Task: estimate the DFT (r2SCAN) result for rhombohedral LiScS2(10-14) (R-3m) (top layer LiScS2, then LiScS2).
Answer: E_surf 0.5 J/m²

Q: What does r2SCAN with HSE06 band edges give for the As vacancy (V_As) in orthorhombic Ga2Al2As2O9 (Pbam) (in the growth that favours it most) (remark: further charges may be stable)?
A: The formation energy with the Fermi level at midgap is 3.10 eV.

Task: estimate the DFT (r2SCAN) result for orthorhombic La3NbO7(101) (Cmcm) (top layer a half layer of O, then O and O).
Answer: E_surf 0.8 J/m²

Q: What does r2SCAN+rVV10 give for a random alloy of Ge0.933Pt0.067Te (R3m)?
A: The average Ge–Te nearest-neighbor distance is 3.00 angstrom and the average Pt–Te nearest-neighbor distance is 2.83 angstrom.

Task: estimate the r2SCAN+rVV10 result for rhombohedral Ca2NiCu (R3m).
Answer: Ni–Cu nearest-neighbor distance 2.33 angstrom, Ca–Cu nearest-neighbor distance 2.97 angstrom and Ca–Ni nearest-neighbor distance 2.97 angstrom

Q: What does r2SCAN with HSE06 band edges give for Sc-site Mg (Mg_Sc) in zircon-type ScPO4 (I4_1/amd) (remark: further charges may be stable)?
A: The charge-state transition level (0/1-) referenced to the VBM is 1.01 eV and the charge-state transition level (0/1-) under the CBM is 5.68 eV.

Task: estimate the r2SCAN+rVV10 with HSE06 band edges result for P-site N (N_P) in monoclinic SrPTe3 (P2_1/c).
Answer: charge-state transition level (1-/2-) referenced to the VBM 1.44 eV and charge-state transition level (1-/2-) under the CBM 0.41 eV

Q: What does r2SCAN with HSE06 band edges give for the Bi vacancy (V_Bi) in triclinic AgBi3O2(PO4)2 (P1) (site 1a at 0.18 0.59 0.07, in equilibrium with the phases into which the crystal would decompose)?
A: The formation energy with the Fermi level at midgap is 0.51 eV.

Task: estimate the DFT (r2SCAN) result for the (100) surface of ZrNi4As2 (P42/mnm) (ending in As over Ni).
Answer: work function Φ 4.8 eV

Task: estimate the r2SCAN+U result for orthorhombic MnSO4(110) (Cmcm) (top layer O, then S and 2 O, from the bulk band edges).
Answer: IP 9.3 eV

Task: estimate the DFT (r2SCAN) result for C-site B complexed with Si-site Be (B_C–Be_Si) in 4H-SiC (remark: B_C–Be_Si can rearrange into a lower defect).
Answer: pairing energy ((B_C-Be_Si)^1- from B_C^0 + Be_Si^1-, isolated defects minus complex) 1.45 eV, pairing energy ((B_C-Be_Si)^2- from B_C^1- + Be_Si^1-, isolated defects minus complex) 0.18 eV and pairing energy ((B_C-Be_Si)^3- from B_C^1- + Be_Si^2-, isolated defects minus complex) -1.64 eV

Q: What does r2SCAN+rVV10 with HSE06 band edges give for Y-site La (La_Y) in rhombohedral Y2Te3 (R-3m) (in the growth that favours it most)?
A: The formation energy with the Fermi level at midgap is 0.97 eV.